crystal	system	functional	remark	result
amorphous Ta2O5 with a surface OH density of 4.7 nm⁻²	N atom (in C9H24N3Zr; bonded to 2 C and Zr; N-C 1.45 Å, N-Zr 2.03 Å; one of 2 alike) of the adsorbed product of the step O-H* + Zr(NEtMe)4 → O-Zr(NEtMe)3* + HNEtMe, surface coverage 0.79 nm⁻²	r2SCAN ΔSCF on r2SCAN+rVV10 geometries	its lab check passed, but had no case like this; one small patch, and a learned potential made the glass; the surface is metastable, as it has a lower form; the product may have lower forms	core-level N 1s binding energy (from the vacuum level of the adsorbate-free surface, calibrated to one measured line) 402.32 eV
pristine NiSi(010) in the Pnma setting with b as the smallest lattice parameter	N atom (bonded to 2 C and Ta, and to Ni of the surface) of intact adsorbed Ta(NMe2)5, surface coverage 0.44 nm⁻²	RPBE ΔSCF on r2SCAN+rVV10 geometries	its lab check passed, but had no case like this; the thin slab distorts; the surface is metastable, as it has a lower form; at best metastable, as a reacted form is lower	core-level N 1s binding energy (from the Fermi level, calibrated to one measured line) 398.56 eV
hydroxylated anatase TiO2 (001) facet with 4.7 singly coordinated OH groups per nm²	N atom (in C7H11NTi; bonded to 2 C and Ti) of the adsorbed product of the step O-H* + O-Ti(C5H5)(NMe2)2* → (O)2Ti(C5H5)(NMe2)* + HNMe2 (earlier: TiCp(NMe2)3 binds at O-H and loses NMe2 as HNMe2), surface coverage 0.78 nm⁻²	PBEsol ΔSCF on r2SCAN+rVV10 geometries	its lab check passed, but had no case like this; the real surface's full reconstruction is left out; the product may have lower forms	core-level N 1s binding energy (from the vacuum level of the adsorbate-free surface, calibrated to one measured line) 403.09 eV
clean Pt(111) surface	N atom (bonded to 2 C and Si, and to Pt of the surface) of intact adsorbed SiMe3(NMe2), surface coverage 0.94 nm⁻²	RPBE ΔSCF on r2SCAN+rVV10 geometries	its lab check passed, but had no case like this	core-level N 1s binding energy (from the Fermi level, calibrated to one measured line) 398.92 eV
hydroxylated α-Al2O3(0001) (15.3 bridging OH/nm²)	N atom (in C10H24N3W; bonded to C and W; accepting an H bond from O; one of 2 alike) of the adsorbed product of the step O-H* + W(NtBu)2(NMe2)2 → O-W(NtBu)2(NMe2)* + HNMe2, surface coverage 0.73 nm⁻²	HSE06 ΔSCF on r2SCAN+rVV10 geometries	its lab check passed, but had no case like this; the product may have lower forms	core-level N 1s binding energy (from the vacuum level of the adsorbate-free surface, calibrated to one measured line) 400.52 eV
NH2/H-terminated GaN(10-10) (one NH2 on each top-layer Ga, one H on each top-layer N)	surface N atom (bonded to 3 H and Ga; donating an H bond to Cl, donating an H bond to N; 0.1 Å above the adsorbate-free surface's top heavy atom) beside reacted HCl (split into Cl (with no bond to the surface) and H (on N)), surface coverage 1.01 nm⁻²	r2SCAN ΔSCF on r2SCAN+rVV10 geometries	its lab check passed, but had no case like this; other products may be lower	core-level N 1s binding energy (from the vacuum level of the adsorbate-free surface, calibrated to one measured line) 404.13 eV; core-level N 1s binding-energy shift (relative to the substrate's own line) 3.06 eV; initial-state part of the N 1s shift (relative to the substrate's own line) 1.38 eV; final-state (screening) part of the N 1s shift (relative to the substrate's own line) 1.68 eV
bare Ge(100), with buckled dimers (p(2×2))	N atom (in C6H18HfN3; bonded to 2 C and Hf, and to Ge of the surface) of the adsorbed product of the step Hf(NMe2)3* → Hf(NMe2)2* + NMe2* (earlier: Hf(NMe2)4 dissociates at its bond to NMe2), coverage 0.78 per nm²	PBEsol ΔSCF on r2SCAN+rVV10 geometries	its lab check passed, but had no case like this; the product may have lower forms	core-level N 1s binding energy (from the vacuum level of the adsorbate-free surface, calibrated to one measured line) 404.30 eV
am-HfO2 with a surface F concentration of 6.7 at./nm²	N atom (bonded to 2 C and Hf) of intact adsorbed HfCp(NMe2)3, surface coverage 0.84 nm⁻²	HSE06 ΔSCF on r2SCAN+rVV10 geometries	its lab check passed, but had no case like this; one small patch, and a learned potential made the glass; the surface is metastable, as it has a lower form	core-level N 1s binding energy (from the vacuum level of the adsorbate-free surface, calibrated to one measured line) 403.73 eV
Ru(0001), with a full layer of H in fcc hollows	N atom (bonded to 2 C and Si; N-C 1.46 to 1.47 Å, N-Si 1.72 Å) of intact adsorbed SiH2(NEt2)2, coverage 0.63 per nm²	PBEsol ΔSCF on r2SCAN+rVV10 geometries	its lab check passed, but had no case like this; at best metastable, as a reacted form is lower	core-level N 1s binding energy (from the Fermi level, calibrated to one measured line) 398.19 eV
clean Ta(110) surface	N atom (in C4H12NSi; bonded to 2 C and Si, and to Ta of the surface) of reacted SiMe2(NMe2)2 (split into C4H12NSi (on Ta), C2H5N (on Ta) and H (on Ta)), surface coverage 0.81 nm⁻²	RPBE ΔSCF on r2SCAN+rVV10 geometries	its lab check passed, but had no case like this; other products may be lower	core-level N 1s binding energy (from the Fermi level, calibrated to one measured line) 399.09 eV
bare cubic TaN(100), distorted	surface N atom (bonded to 5 Ta, and to Ga of the adsorbate; 0.5 Å below the adsorbate-free surface's top heavy atom) beside intact adsorbed GaMe3, coverage 0.65 per nm²	PBEsol ΔSCF on r2SCAN+rVV10 geometries	its lab check passed, but had no case like this; the thin slab distorts; the surface is metastable, as it has a lower form; the slab is probably too thin, so it may be 0.4 eV off	core-level N 1s binding energy (from the Fermi level, calibrated to one measured line) 397.95 eV; core-level N 1s binding-energy shift (relative to the substrate's own line) -0.69 eV
NH2/H-terminated AlN(10-10) (one NH2 on each top-layer Al, one H on each top-layer N)	surface N atom (bonded to 2 H and Al, and to Mo of the adsorbate; donating an H bond to N; level with the adsorbate-free surface's top heavy atom) beside intact adsorbed MoO2Cl2, surface coverage 1.08 nm⁻²	HSE06 ΔSCF on r2SCAN+rVV10 geometries	its lab check passed, but had no case like this	core-level N 1s binding energy (from the vacuum level of the adsorbate-free surface, calibrated to one measured line) 402.73 eV; core-level N 1s binding-energy shift (relative to the substrate's own line) 1.79 eV